First-principles data

At the DFT-r2SCAN level, TiNi₅ (010) (Cmmm) (10.5 Å thick) shows a specific surface energy of 2.3 J/m^2.

According to DFT-PBEsol, La₈CuSn₂ (010) (P1̄) (12.9 Å thick) has a calculated electronic band gap of 0.0 eV.

According to DFT-r2SCAN, Cu₂ZnGeTe₄ (I4̄2m) has a cell parameter a of 6.034 Å and a cell length c of 11.96 Å. As measured, it has a = 5.999 Å (reported as stannite, Cu/Zn disorder likely, X-ray diffraction).

According to r2SCAN+D3(BJ)-ATM, a sheet of CdSn₂I₆ (C2/m) (thickness 1 layer) has an ionization potential (IP) of 5.9 eV.

At the HSEsol level, a sheet of Hf3S3Se2Te shows an ionization potential (IP) of 5.5 eV.

According to DFT-HSE06, a sheet of Ge2S3Se has a calculated electronic band gap of 0.8 eV.

At the DFT-HSE06 level, Ni₂Cu₁₃ (100) (P1̄) (8.1 Å thick) shows a N(E) within ~0.2 eV of EF of 0.273 states/eV per atom.

At the rMS-RPBEl level, PbSnSSe (101̄0) (R3̄m) (4.8 Å thick) (remark: doubtful: it includes the strain energy of another functional's geometry) shows a specific surface energy of 0.1 J/m^2.

According to DFT-HSE06, RbAgH₂Br₄ (010) (I222) (4.0 Å thick) has a calculated electronic band gap of 4.7 eV.

According to DFT-PBEsol, a Pd-on-Pt substitution in Sr₆PtNi (P3̄1c) (site fraction 1/4) has a N(E) within ~0.4 eV of EF of 0.644 states/eV per atom.

At the DSH level, a Gd-on-Nb substitution in ilmenite-type LiNbO₃ (R3̄) (site fraction 1/8) shows a calculated largest energy gap near the Fermi level of 6.533 eV, a calculated electronic gap between occupied and empty levels of 6.533 eV, a total magnetic moment per cell of 7 Bohr magnetons and a highest spin moment of any atom of 6.886 Bohr magnetons. Experimentally, undoped LiNbO3 (R3c) has a band gap of 4.0 eV (approximate).

According to DFT-r2SCAN, a Hg-on-Ga substitution in Ti₃Cu₂Ga (P4/mmm) (site fraction 1/4) has a N(E) within ~0.4 eV of EF of 1.071 states/eV per atom.

According to revTPSS, neutral interstitial Rb in Rb₂CN₂ (C2/m) (35-atom cell, μi = μi(pure element)) (remark: doubtful: it includes the strain energy of another functional's geometry) has a formation enthalpy of 3.3 eV.

At the DFT-r2SCAN level, an O-on-N substitution in VTi₃C₃N (R3m) (site fraction 1/4) shows a N(E) within ~0.4 eV of EF of 0.357 states/eV per atom.

At the rVV10 level, a neutral missing Pd atom (5-fold site) in Pd₅Sn₇ (I4mm) (36-atom simulation cell, Sn-rich chemical potentials) (remark: doubtful: it includes the strain energy of another functional's geometry) shows a formation enthalpy of -0.4 eV.

According to DFT-HSE06, Y₆C₂NTe₃ (010) (C2/m) (16.9 Å thick) has an electron work function of 3.1 eV.

According to PBEsol+D3(BJ), the (001) surface of BaSO4 (Pnma) (10.7 Å film) (remark: doubtful: it includes the strain energy of another functional's geometry) has a specific surface energy of 0.6 J/m^2.

At the SCAN+rVV10 level, a Se-on-Br substitution in a sheet of LaBrI₂ (site fraction 1/8) shows an ionization potential (IP) of 6.5 eV.

At the DFT-r2SCAN level, a P-on-S substitution in Ti₃S (Cmcm) (site fraction 1/6) shows a substitution energy E_sub of 0.0 eV.

According to DFT (LDA), In₃P₂Sb (110) (Cmc2₁) (4.2 Å thick) (remark: doubtful: it includes the strain energy of another functional's geometry) has a specific surface energy of 0.5 J/m^2.

At the DFT-HSE06 level, Sr₂ZnSeO₆ (Fm3̄m) (remark: doubtful) shows a hole effective mass (harmonic mean over directions) of 1.126 m_e.

At the PBEsol+SOC level, a (0001) film of Pt₂Cu (ca. 13 Å thick, outermost platinum exchanged for nickel) shows an electron work function of 5.0 eV.

At the EAM (force field) level, ordered W₀.₇₅Mo₀.₂₅ (I4/mmm) shows a volume per atom of 16 A^3/atom.

According to DFT-PBEsol, Cr12SnSi3 (Fm-3) has a formation energy from the elements of -0.2 eV/atom.

According to HSE06+D3, a sheet of Lu₂CCl₂ (R3̄m) (2-layer-thick film) has an average nearest-neighbor distance ⟨dNN⟩ of 2.553 Å, a separation of the outermost nuclei along the surface normal of 15.30 Å and an average layer spacing d_avg of 9.250 Å.

According to mBEEF, an Au-on-Si substitution in Hf₂Si (I4/mcm) (site fraction 1/8) has a N(E) within ~0.4 eV of EF of 0.599 states/eV per atom.

According to DFT-HSE06, Ag substituting for Zn in ZnMoO4 (P2/c) (1 in 4) (remark: doubtful: this method may have relaxed the cell to another structure than the given one) has a calculated largest energy gap near the Fermi level of 1.459 eV and a calculated electronic gap between occupied and empty levels of 1.459 eV. Measurements on undoped ZnMoO4 (wolframite, P2/c) find a band gap of 3.22 eV.

According to DFT-HSE06, Ni₄Co₈Pd₃Pt (P3m1) has a N(E) within ~0.4 eV of EF of 0.297 states/eV per atom, a spin polarisation of the electronic states near the Fermi level of -13.75 % and a highest spin moment of any atom of 2.301 Bohr magnetons.

According to SevenNet-l3i5 (machine-learned potential), Cs₂K₂CdP₂ (R3̄m) has a shear modulus (VRH average) of 5.65 GPa, a Young's modulus E in the Hill approximation of 14.87 GPa, a c11 of 21.33 GPa, a c12 of 9.38 GPa, a c13 of 9.93 GPa and a c33 of 20.28 GPa.

At the DFT-r2SCAN level, UPb2 (Cmmm) shows a calculated electronic band gap of 0.0 eV.

At the PET-OMat-S (machine-learned potential) level, a Sb-on-Sn substitution in SnSiTe₃ (P1̄) (site fraction 1/6) shows a substitution energy E_sub of 0.3 eV.

At the DFT-HSE06 level, a sheet of BaPb₂C₂O₆F₂ (R3̄m) (2-layer-thick film) shows an ionization potential (IP) of 5.9 eV.